Computed values

## Mo2Cr3Fe in #166, vanadium atom occupying a Mo lattice site, 1 in 8
DFT-r2SCAN results
DOS near E_F (about ±0.4 eV): 1.292 states/eV per atom

## UPtGa5 in P4/mmm, Al substituting for Ga (12-fold site), 5% Al
DFT-PBEsol results
remark: not the ground state
DOS near E_F (about ±0.4 eV): 0.965 states/eV per atom
spin polarization near the Fermi level: 40.73 %
maximum site-projected spin moment: 0.877 μB

## SrCuGe in #187
DFT-r2SCAN results
remark: doubtful
DOS near E_F (about ±0.4 eV): 0.517 states/eV per atom

## MgCu6O8 in Fm-3m, neutral Cu vacancy, 30-atom cell
DFT-HSE06 results
DOS near E_F (about ±0.4 eV): 0.318 states/eV per atom

## Sn4S6SeTe in #156, Ta atom occupying a Sn lattice site (Ta_Sn) (site 4 of 4), 1 in 16
optB88-vdW results
DOS near E_F (about ±0.4 eV): 0.186 states/eV per atom

## hexagonal Sb2Te, Nb atom occupying a Sb lattice site (Nb_Sb) (site 3 of 3), 1 in 24
optB88-vdW results
DOS near E_F (about ±0.4 eV): 0.341 states/eV per atom

## Mo12RhPb3 in #202
DFT-r2SCAN results
DOS near E_F (about ±0.4 eV): 0.717 states/eV per atom
mixing enthalpy with respect to Pm-3n Mo3Rh and Pm-3n Mo3Pb: -0.767 meV/atom

## Ru3CoAl4 in P4/mmm, Ni substituting for Co, 1 in 4
DFT-HSE06 results
DOS near E_F (about ±0.4 eV): 0.462 states/eV per atom

## In5Se8 in #119, neutral In-on-Se antisite defect (In_Se) (3-fold site), 26-atom cell
DFT (LDA) results
DOS near E_F (about ±0.4 eV): 0.176 states/eV per atom

## In2PAs in P3m1, neutral In vacancy, 36-atom cell
DFT-r2SCAN results
DOS near E_F (about ±0.4 eV): 0.394 states/eV per atom

## Y6BS5 in #12, neutral S vacancy (V_S) (site 2 of 3), 36-atom cell
DFT-HSE06 results
DOS near E_F (about ±0.4 eV): 0.291 states/eV per atom

## TiMn2 in #227, Mg atom occupying a Mn lattice site (Mg_Mn), 1 in 16
r2SCAN+rVV10 results
remark: doubtful
DOS near E_F (about ±0.4 eV): 0.742 states/eV per atom
spin polarization near the Fermi level: -0.84 %
cell spin magnetic moment: 17.91 μB
maximum site-projected spin moment: 3.057 μB

## AgBrCl, sheet
GFN1-xTB (tight binding) results
remark: doubtful: it relaxed to a cell whose proportions differ from the given one's by over 8%
DOS near E_F (about ±0.4 eV): 0.878 states/eV per atom

## Fe4Co2Pt5Ni5 in #38, Ag atom occupying a Pt lattice site (Ag_Pt) (next to 2 Co, 4 Fe, 2 Ni and 4 Pt), 1 in 10
DFT-r2SCAN results
DOS near E_F (about ±0.4 eV): 0.562 states/eV per atom
spin polarization near the Fermi level: -45.02 %
cell spin magnetic moment: 43.49 μB
maximum site-projected spin moment: 3.336 μB

## IrIn6 in #123, Mg atom occupying an In lattice site (Mg_In) (site 1 of 3), 1 in 24
DFT-HSE06 results
DOS near E_F (about ±0.4 eV): 0.355 states/eV per atom

## Nb2WCN2 in #187, P atom occupying a N lattice site (P_N), 1 in 8
DFT-PBEsol results
DOS near E_F (about ±0.4 eV): 0.264 states/eV per atom

## MoCo6Al in #187, Ni atom occupying a Co lattice site (Ni_Co) (site 2 of 2), 1 in 18
DFT-HSE06 results
DOS near E_F (about ±0.4 eV): 0.328 states/eV per atom
spin polarization near the Fermi level: 13.61 %
cell spin magnetic moment: 26.31 μB
maximum site-projected spin moment: 1.804 μB

## Ca2Rh2In7Sn in #8, far pair
r2SCAN+rVV10 results
DOS near E_F (about ±0.4 eV): 0.237 states/eV per atom

## NaBi2 in #227, Pb atom occupying a Bi lattice site (Pb_Bi), 1 in 16
DFT-PBEsol results
remark: doubtful
DOS near E_F (about ±0.4 eV): 0.296 states/eV per atom

## kotulskite (PdTe) in P63/mmc, Zr substituting for Pd, 1 in 16
optB88-vdW results
DOS near E_F (about ±0.4 eV): 0.568 states/eV per atom

## UFe2P2 in #129, Mn atom occupying a Fe lattice site (Mn_Fe) (4-fold site), 12.5% Mn
r2SCAN+SOC results
remark: doubtful: the average over energy may be far from the value at the Fermi level itself, and can even change the other way
DOS near E_F (about ±0.4 eV): 0.907 states/eV per atom

## CuInHfO4 in #26, neutral Hf vacancy (V_Hf), 28-atom cell
DFT-PBEsol results
DOS near E_F (about ±0.4 eV): 0.341 states/eV per atom

## L21 NbRu2Al, Cu atom occupying an Al lattice site (Cu_Al), 1 in 8
HISS results
DOS near E_F (about ±0.4 eV): 0.263 states/eV per atom

## YPt5As in #123, neutral Y vacancy (V_Y), 28-atom cell
DFT-PBEsol results
DOS near E_F (about ±0.4 eV): 0.390 states/eV per atom